Simulation summary

According to r2SCAN+U, RbPuV2O8 (C2/m, #12) has a mean atoms-in-molecules (AIM) basin volume for Rb of 27.9 Å^3, a mean atoms-in-molecules (AIM) basin volume for Pu of 14.8 Å^3, a mean atoms-in-molecules (AIM) basin volume for V of 7.8 Å^3 and a mean atoms-in-molecules (AIM) basin volume for O of 18.5 Å^3. According to DFT-r2SCAN, Zr2MnIr (P4/mmm) has a mean atoms-in-molecules (AIM) basin volume for Zr of 14.3 Å^3, a mean atoms-in-molecules (AIM) basin volume for Mn of 17.6 Å^3 and a mean atoms-in-molecules (AIM) basin volume for Ir of 25.2 Å^3. According to r2SCAN+rVV10, C2H5CuINS (P31c, #159) has a mean atoms-in-molecules (AIM) basin volume for N of 17.1 Å^3, a mean atoms-in-molecules (AIM) basin volume for H of 5.1 Å^3, a mean atoms-in-molecules (AIM) basin volume for Cu of 15.3 Å^3, a mean atoms-in-molecules (AIM) basin volume for C of 9.5 Å^3, a mean atoms-in-molecules (AIM) basin volume for S of 25.2 Å^3 and a mean atoms-in-molecules (AIM) basin volume for I of 45.1 Å^3. According to DFT-r2SCAN, TaV2Al (P4/mmm, #123) has a mean atoms-in-molecules (AIM) basin volume for Ta of 19.7 Å^3, a mean atoms-in-molecules (AIM) basin volume for V of 13.6 Å^3 and a mean atoms-in-molecules (AIM) basin volume for Al of 14.9 Å^3. According to DFT-r2SCAN, La3Mn2Sn7 (Cmmm, #65) has a mean atoms-in-molecules (AIM) basin volume for La of 24.7 Å^3, a mean atoms-in-molecules (AIM) basin volume for Mn of 16.3 Å^3 and a mean atoms-in-molecules (AIM) basin volume for Sn of 30.3 Å^3. At the r2SCAN+rVV10 level, C16H12N2O2 (P-1, #2) shows a mean atoms-in-molecules (AIM) basin volume for C of 9.9 Å^3, a mean atoms-in-molecules (AIM) basin volume for H of 5.8 Å^3, a mean atoms-in-molecules (AIM) basin volume for O of 16.4 Å^3 and a mean atoms-in-molecules (AIM) basin volume for N of 11.3 Å^3. According to DFT-r2SCAN, Rb2H7P3O9 (P-1, #2) has a mean atoms-in-molecules (AIM) basin volume for Rb of 27.2 Å^3, a mean atoms-in-molecules (AIM) basin volume for H of 5.6 Å^3, a mean atoms-in-molecules (AIM) basin volume for P of 3.8 Å^3 and a mean atoms-in-molecules (AIM) basin volume for O of 19.2 Å^3. According to DFT-r2SCAN, CsRhF6 (R-3, #148) has a mean atoms-in-molecules (AIM) basin volume for Cs of 35.0 Å^3, a mean atoms-in-molecules (AIM) basin volume for Rh of 9.5 Å^3 and a mean atoms-in-molecules (AIM) basin volume for F of 15.8 Å^3. At the DFT-r2SCAN level, Ca5Pd2Ga (I4/mcm, #140) shows a mean atoms-in-molecules (AIM) basin volume for Ca of 16.8 Å^3, a mean atoms-in-molecules (AIM) basin volume for Pd of 37.1 Å^3 and a mean atoms-in-molecules (AIM) basin volume for Ga of 58.2 Å^3. According to DFT-r2SCAN, rubidium beryllium fluoroborate (RbBe2(BO3)F2) (R32, #155) has a mean atoms-in-molecules (AIM) basin volume for Rb of 26.2 Å^3, a mean atoms-in-molecules (AIM) basin volume for Be of 1.3 Å^3, a mean atoms-in-molecules (AIM) basin volume for B of 1.7 Å^3, a mean atoms-in-molecules (AIM) basin volume for O of 15.3 Å^3 and a mean atoms-in-molecules (AIM) basin volume for F of 17.1 Å^3. At the DFT-r2SCAN level, Zr6PdGe2 (P-62m) shows a mean atoms-in-molecules (AIM) basin volume for Zr of 17.7 Å^3, a mean atoms-in-molecules (AIM) basin volume for Pd of 25.2 Å^3 and a mean atoms-in-molecules (AIM) basin volume for Ge of 25.8 Å^3. At the DFT-r2SCAN level, Ta4Ru5In (P4/mmm, #123) shows a mean atoms-in-molecules (AIM) basin volume for Ta of 13.3 Å^3, a mean atoms-in-molecules (AIM) basin volume for Ru of 18.0 Å^3 and a mean atoms-in-molecules (AIM) basin volume for In of 15.7 Å^3. According to DFT-r2SCAN, Sc2NbN3 (Pnma) has a mean atoms-in-molecules (AIM) basin volume for Sc of 8.5 Å^3, a mean atoms-in-molecules (AIM) basin volume for Nb of 11.3 Å^3 and a mean atoms-in-molecules (AIM) basin volume for N of 12.5 Å^3. At the DFT-r2SCAN level, Ti2IrAl (F-43m, #216) shows a mean atoms-in-molecules (AIM) basin volume for Ti of 10.8 Å^3, a mean atoms-in-molecules (AIM) basin volume for Ir of 30.3 Å^3 and a mean atoms-in-molecules (AIM) basin volume for Al of 8.3 Å^3. According to r2SCAN+rVV10, Ba2Ni2Ga (R-3m, #166) has a mean atoms-in-molecules (AIM) basin volume for Ba of 41.4 Å^3, a mean atoms-in-molecules (AIM) basin volume for Ni of 17.4 Å^3 and a mean atoms-in-molecules (AIM) basin volume for Ga of 18.9 Å^3. At the r2SCAN+rVV10 level, C9H15F6N3O3PRe (P21) shows a mean atoms-in-molecules (AIM) basin volume for N of 9.9 Å^3, a mean atoms-in-molecules (AIM) basin volume for H of 5.5 Å^3, a mean atoms-in-molecules (AIM) basin volume for Re of 13.8 Å^3, a mean atoms-in-molecules (AIM) basin volume for C of 8.8 Å^3, a mean atoms-in-molecules (AIM) basin volume for P of 2.1 Å^3 and a mean atoms-in-molecules (AIM) basin volume for O of 19.9 Å^3. According to r2SCAN+rVV10, Cs2NpPuSe4 (P2/m, #10) has a mean atoms-in-molecules (AIM) basin volume for Cs of 38.0 Å^3, a mean atoms-in-molecules (AIM) basin volume for Np of 22.6 Å^3, a mean atoms-in-molecules (AIM) basin volume for Pu of 22.2 Å^3 and a mean atoms-in-molecules (AIM) basin volume for Se of 37.4 Å^3. According to r2SCAN+rVV10, Y2ZnSe4 (Fd-3m) has a mean atoms-in-molecules (AIM) basin volume for Y of 14.9 Å^3, a mean atoms-in-molecules (AIM) basin volume for Zn of 15.4 Å^3 and a mean atoms-in-molecules (AIM) basin volume for Se of 35.1 Å^3. At the DFT-r2SCAN level, CoZr6N4 (Cmcm, #63) shows a mean atoms-in-molecules (AIM) basin volume for Co of 22.2 Å^3, a mean atoms-in-molecules (AIM) basin volume for Zr of 13.3 Å^3 and a mean atoms-in-molecules (AIM) basin volume for N of 12.7 Å^3. At the DFT-r2SCAN level, ScHf2Zr3N6 (C2/m) shows a mean atoms-in-molecules (AIM) basin volume for Sc of 8.7 Å^3, a mean atoms-in-molecules (AIM) basin volume for Hf of 10.9 Å^3, a mean atoms-in-molecules (AIM) basin volume for Zr of 11.7 Å^3 and a mean atoms-in-molecules (AIM) basin volume for N of 12.6 Å^3. According to r2SCAN+rVV10, C12H8F2OS (P-1, #2) has a mean atoms-in-molecules (AIM) basin volume for C of 10.5 Å^3, a mean atoms-in-molecules (AIM) basin volume for H of 6.2 Å^3, a mean atoms-in-molecules (AIM) basin volume for O of 18.0 Å^3, a mean atoms-in-molecules (AIM) basin volume for S of 7.1 Å^3 and a mean atoms-in-molecules (AIM) basin volume for F of 15.6 Å^3. According to r2SCAN+rVV10, Fr2NaLaCl6 (Fm-3m) has a mean atoms-in-molecules (AIM) basin volume for Fr of 44.3 Å^3, a mean atoms-in-molecules (AIM) basin volume for Na of 8.6 Å^3, a mean atoms-in-molecules (AIM) basin volume for La of 20.1 Å^3 and a mean atoms-in-molecules (AIM) basin volume for Cl of 35.0 Å^3. According to DFT-r2SCAN, Li2Pd3Ag4 (C2/m, #12) has a mean atoms-in-molecules (AIM) basin volume for Li of 3.4 Å^3, a mean atoms-in-molecules (AIM) basin volume for Pd of 19.4 Å^3 and a mean atoms-in-molecules (AIM) basin volume for Ag of 18.9 Å^3. At the DFT-r2SCAN level, Nb2VAuN (P4/mmm, #123) shows a mean atoms-in-molecules (AIM) basin volume for Nb of 13.8 Å^3, a mean atoms-in-molecules (AIM) basin volume for V of 11.0 Å^3, a mean atoms-in-molecules (AIM) basin volume for Au of 24.0 Å^3 and a mean atoms-in-molecules (AIM) basin volume for N of 9.8 Å^3. According to r2SCAN+U+rVV10, RbMgMoCl6 (P312, #149) has a mean atoms-in-molecules (AIM) basin volume for Rb of 28.3 Å^3, a mean atoms-in-molecules (AIM) basin volume for Mg of 5.5 Å^3, a mean atoms-in-molecules (AIM) basin volume for Mo of 14.1 Å^3 and a mean atoms-in-molecules (AIM) basin volume for Cl of 31.6 Å^3. At the r2SCAN+rVV10 level, YbBr3 (C2/m) shows a mean atoms-in-molecules (AIM) basin volume for Yb of 14.6 Å^3 and a mean atoms-in-molecules (AIM) basin volume for Br of 38.5 Å^3. At the DFT-r2SCAN level, Ti2NbAuN (P4/mmm, #123) shows a mean atoms-in-molecules (AIM) basin volume for Ti of 10.3 Å^3, a mean atoms-in-molecules (AIM) basin volume for Nb of 14.3 Å^3, a mean atoms-in-molecules (AIM) basin volume for Au of 26.6 Å^3 and a mean atoms-in-molecules (AIM) basin volume for N of 10.7 Å^3. At the r2SCAN+rVV10 level, ThP2O6F2 (P-3m1, #164) shows a mean atoms-in-molecules (AIM) basin volume for Th of 18.6 Å^3, a mean atoms-in-molecules (AIM) basin volume for P of 2.8 Å^3, a mean atoms-in-molecules (AIM) basin volume for O of 16.8 Å^3 and a mean atoms-in-molecules (AIM) basin volume for F of 14.5 Å^3. According to r2SCAN+U+rVV10, TlCdCo2Cl8 (P-1) has a mean atoms-in-molecules (AIM) basin volume for Tl of 31.8 Å^3, a mean atoms-in-molecules (AIM) basin volume for Cd of 15.7 Å^3, a mean atoms-in-molecules (AIM) basin volume for Co of 12.0 Å^3 and a mean atoms-in-molecules (AIM) basin volume for Cl of 28.3 Å^3. According to r2SCAN+rVV10, Ge2SiAs3 (C2/m) has a mean atoms-in-molecules (AIM) basin volume for Ge of 19.2 Å^3, a mean atoms-in-molecules (AIM) basin volume for Si of 16.3 Å^3 and a mean atoms-in-molecules (AIM) basin volume for As of 28.6 Å^3. At the r2SCAN+rVV10 level, Na2LaNdSe4 (P2/m, #10) shows a mean atoms-in-molecules (AIM) basin volume for Na of 9.8 Å^3, a mean atoms-in-molecules (AIM) basin volume for La of 21.8 Å^3, a mean atoms-in-molecules (AIM) basin volume for Nd of 20.0 Å^3 and a mean atoms-in-molecules (AIM) basin volume for Se of 39.6 Å^3. According to r2SCAN+U+rVV10, SrAgFe2Cl8 (C2/m, #12) has a mean atoms-in-molecules (AIM) basin volume for Ag of 19.2 Å^3, a mean atoms-in-molecules (AIM) basin volume for Sr of 19.4 Å^3, a mean atoms-in-molecules (AIM) basin volume for Fe of 12.6 Å^3 and a mean atoms-in-molecules (AIM) basin volume for Cl of 32.3 Å^3.